r²SCAN on r²SCAN+rVV10 geometries gives the reaction Al-O + HBr → Al-Br + H-O of one molecule with one Al-O bond in amorphous phase of Al2O3 (min. found across such bonds) (remark: the same calculation in r2SCAN+rVV10 missed its lab check on reaction energies; a learned potential made the glass; the search is unsure in glasses with a metal; the attacked bond doesn't fully break) a reaction energy (from the free gas and the empty glass, negative if favourable) of 0.12 eV.
r²SCAN predicts that LiTaO3 (R3c) (LiNbO3-type, uniaxial strain perpendicular to (10-10), lateral lattice parameters fixed) has an in-plane normal stress (along [-12-10], at the highest stress, positive in tension) of 2.32 GPa, an in-plane normal stress (perpendicular to [-12-10] in the plane, at the highest stress, positive in tension) of 3.75 GPa, a shortest Li-O distance (among the unstrained crystal's neighbours, at the highest stress) of 2.08 Å, a longest Li-O distance (among the unstrained crystal's neighbours, at the highest stress) of 2.46 Å, a shortest Ta-O distance (among the unstrained crystal's neighbours, at the highest stress) of 1.86 Å and a longest Ta-O distance (among the unstrained crystal's neighbours, at the highest stress) of 2.31 Å.
RPBE predicts that Al cluster with 5 atoms on Al(111) (adsorption only, no surface reaction) (remark: the same calculation in r2SCAN+rVV10 missed its lab check) has an energy of the heaped or upright form less the flat-lying form of 0.35 eV.
optB88-vdW//r²SCAN+rVV10 predicts that the reaction HfCl4 → HfCl3* + Cl* on bare TiSi2 (C54) (001) (surface cell area 1.57 nm²) (remark: r2SCAN+rVV10 missed its lab check on barriers; an unconfirmed saddle; other bonds change too; the saddle may be that of another motion; the slab has a lower form) has an activation barrier (from the adsorbed state) of 0.08 eV and a transition-state energy (relative to the separated reactants) of -3.22 eV.
r²SCAN predicts that the N-H pair (N_O–H_i) in α-quartz SiO2 (P3_221) (charge 0, C1 symmetry, atom: the defect's N, with 1 H and 2 Si as neighbours) has an on-site force constant (stiffest axis, with all other atoms held) of 55.7 eV/Å², an on-site force constant (middle axis, with all other atoms held) of 53.2 eV/Å² and an on-site force constant (softest axis, with all other atoms held) of 6.81 eV/Å².
r²SCAN+rVV10 predicts that Ba on Mo's site in 2H-MoS2 (P63/mmc) (remark: this charge state isn't settled) has a distance from the Ba atom to its nearest neighbour, S (charge 0) of 2.65 Å, a displacement of the Ba atom from the lattice site (charge 0) of 0.87 Å, a distance from the Ba atom to its nearest neighbour, S (charge -1) of 2.66 Å, a displacement of the Ba atom from the lattice site (charge -1) of 0.71 Å, a distance from the Ba atom to its nearest neighbour, S (charge -3) of 2.76 Å and a displacement of the Ba atom from the lattice site (charge -3) of 0.06 Å.
transition-state theory on HSE06-D3(BJ)//r²SCAN+rVV10 (no better than guessing on published processes) predicts that the initial uptake of Si2H6 with no inhibitor on bare Si(100), with buckled dimers (p(2×2)) versus amorphous Si2N2O with 1.7 NH2, 3.4 OH and 3.4 NH per nm² (p_precursor = 10 Pa) (remark: r2SCAN+rVV10 missed its lab check on sticking probabilities; first steps on ideal surfaces, not a film's selectivity; one patch of a glass that a learned potential made; the slab has a lower form; this approach missed its lab check on selectivity) has a log10 of the uptake rate on bare Si over that on Si2N2O (400 °C) of 9.6.
LAK on r²SCAN geometries predicts that an O atom (bonded to 4 Zn; 3.68 Å from the defect) at an O vacancy holding two H (charge +2; as one H on metal and a hydroxyl; the missing O was bonded to 2 In and 2 Zn; nearest metals Zn at 1.8 Å, Zn at 2.3 Å, In at 2.5 Å, In at 2.6 Å and Zn at 2.8 Å) in amorphous In-Zn oxide (In:Zn = 1:3) (remark: such values missed their lab check; a learned potential made the glass) has a quadrupole coupling C_Q of ¹⁷O of 1.55 MHz.
LAK + Boltzmann transport with a constant mean free path gives Re2P (Pnma) (r2SCAN-optimized geometry with lattice parameters b < a < c) (remark: not checked against measurements) a transverse orbital magnetoresistance Δρ/ρ (averaged over three axes, with field times mean free path at 100 T nm) of 0.96 %, a transverse orbital magnetoresistance Δρ/ρ (averaged over three axes, with field times mean free path at 1000 T nm) of 22 %, a longitudinal orbital magnetoresistance Δρ/ρ (averaged over three axes, with field times mean free path at 100 T nm) of 0.40 % and a longitudinal orbital magnetoresistance Δρ/ρ (averaged over three axes, with field times mean free path at 1000 T nm) of 8.4 %.
B2GP-PLYP-D3(BJ)//ωB97X-D3(BJ) predicts that the gas-phase ion-pair formation e⁻ + RhCp(CO)2 → RhCp(CO)⁻ + CO⁺ + e⁻ (remark: not checked against measurements) has a thermochemical threshold energy at 0 K of 14.92 eV.
binary-encounter-Bethe (BEB) theory on Hartree-Fock orbitals with an ωB97M-V threshold gives gaseous MgCl(SH) (name: chloro(sulfanyl)magnesium) (remark: not checked against measurements) an electron-impact ionization rate coefficient (Maxwellian electrons, kT = 2 eV) of 3.3e-16 m³/s, an electron-impact ionization rate coefficient (Maxwellian electrons, kT = 3 eV) of 2.7e-15 m³/s, an electron-impact ionization rate coefficient (Maxwellian electrons, kT = 5 eV) of 1.7e-14 m³/s and an electron-impact ionization rate coefficient (Maxwellian electrons, kT = 10 eV) of 8.1e-14 m³/s.
one-shot HSE06 on r²SCAN+rVV10 orbitals and geometries gives a substrate-free ZrO2 film with a thickness of 8 cation layers, cut parallel to the (101) plane of the polar Pca21 crystal (polar axis ∥ c, H2O adsorbed on both sides (4 per side per 37 Å² cell), the positive side losing 1 H⁺ per cell to the negative side) (remark: not checked against measurements; some molecules are loosely bound and turn easily; sensitive to the arrangement of H) a change in ionisation energy from the bare film (from the bulk band edge, mean of both faces) of -1.03 eV.
ωB97M-V//PBE0-D3(BJ) predicts that the gas-phase reaction GeCl3(OSiH3) → GeCl3 + OSiH3 (remark: not checked against measurements) has a bond dissociation enthalpy at 298 K of 415.5 kJ/mol, a Gibbs energy of reaction at 298 K and 1 bar of 368 kJ/mol, a Gibbs energy of reaction at 500 K and 1 bar of 334 kJ/mol and a Gibbs energy of reaction at 700 K and 1 bar of 299 kJ/mol.
rev-vdW-DF2 gives an adlayer of atomic C on Si-terminated NbSi2(10-12) (1.53 nm² cell) (remark: not checked against measurements) a mean formation energy per adsorbate (0.7 per nm², against CH4(g) and H2(g)) of 1.77 eV.
r²SCAN on r²SCAN+rVV10 geometries gives a surface Ru atom (bonded to O and 9 Ru, and to 2 O of the adsorbate; 1.0 Å below the adsorbate-free surface's top heavy atom) beside reacted RuO4 (split into O2Ru (on Ru) and 2 × O (on Ru)) on (2×2)-O/Ru(0001) (0.25 ML, hcp hollow) (surface coverage 0.99 nm⁻²) (remark: other products may be lower) a Bader charge of Ru (ground state) of 0.63 e and a Bader charge of Ru (with the core hole, counting its charge) of 0.28 e.
PBEsol + dilute-defect thermodynamics predicts that Y on Al's site paired with interstitial Al in Al2Y (Fd-3m) (lowest such form found) (remark: not checked against measurements) has an effective (Arrhenius) formation energy at 300 °C (stoichiometric crystal) of 4.60 eV, an effective (Arrhenius) formation energy at 300 °C (0.2 at.% excess Al) of 5.74 eV and an effective (Arrhenius) formation energy at 300 °C (0.2 at.% excess Y) of 3.46 eV.
LDA on r²SCAN+rVV10 geometries gives a freestanding (110)-oriented cubic fluorite CeO2 (Fm-3m) film 8 cation layers thick (adsorbate density 1 H2O/42 Å² on each face) (remark: not checked against measurements) an energy relative to the bulk cubic (fluorite, Fm-3m) phase and free H2O at 0 K of 289.8 meV per cation.
r²SCAN-D4//ωB97X-D3(BJ) gives the WOF4⁻ + AsH3⁺ ion-pair channel of gas-phase WOF4(AsH3) under electron impact (remark: not checked against measurements) a thermochemical threshold energy at 0 K of 8.00 eV.
HSE06//r²SCAN+rVV10 gives the removal of one surface atom as H2O(g) on hydroxylated bixbyite In2O3(111), with 3.4 bridging OH per nm², after adsorbing 0.6 HF per nm² (1.78 nm² cell) (remark: not checked against measurements; an upper bound) a removal energy (at the easiest site found, with any ligands taken from the surface) of 1.21 eV.
r²SCAN-D4//ωB97X-D3(BJ) predicts that the dissociation of an isolated FeS2 molecule into FeS and S⁻ upon capture of a free electron (remark: not checked against measurements; a ground state's spin is unsure) has a thermochemical threshold energy at 0 K of 0.86 eV.
ωB97M-V//r²SCAN+rVV10 predicts that ClF3 adsorbed on hydroxylated m-HfO2(-111), 2.3 terminal + 2.3 bridging OH nm⁻² (molecular adsorption, coverage 0.76 nm⁻²) (remark: not checked against measurements; partly dissociated, with a bond stretched by over 18%; at best metastable, as a reacted form is lower in r2SCAN+rVV10) has an adsorption energy (negative if bound) of -1.64 eV.
r²SCAN gives Sb-doped SiGe (F-43m, 3.7×10²⁰ cm⁻³, 1.56% of Ge sites substituted) (neutral dopants arranged periodically in an ordered alloy, fixed undoped r2SCAN cell, without spin-orbit interaction) (remark: the same calculation in HSE06 missed its lab check) a calculated change in the band gap (undoped host with as many electrons in jellium) of -0.004 eV, an optical effective mass (undoped host with as many electrons in jellium) of 0.333 m_e and a unscreened plasma energy (undoped host with as many electrons in jellium) of 1.23 eV.
RPBE predicts that Re substituting for Mo at the Σ5 (310)[001] symmetric tilt grain boundary in bcc Mo (0 K tensile test normal to the grain boundary with no lateral cell relaxation, one Re atom for every 0.31 nm² of boundary, 52-site bicrystal model measuring 5.2 Å in its narrowest direction with a boundary every 13 Å) (remark: not checked against measurements; too small to tell from the scatter between runs) has a change in the ideal tensile strength from the clean boundary's of -7.2 %.
scalar-relativistic Hartree-Fock predicts that the isolated neutral Al–Ta diatomic system (collision treated classically, repulsive wall only, lowest state found, as a function of relative translational energy) (remark: not checked against measurements) has a momentum-transfer cross section (at 100 eV) of 3.99 Å², a momentum-transfer cross section (at 300 eV) of 2.36 Å², a momentum-transfer cross section (at 1000 eV) of 1.19 Å² and a momentum-transfer cross section (at 3000 eV) of 0.603 Å².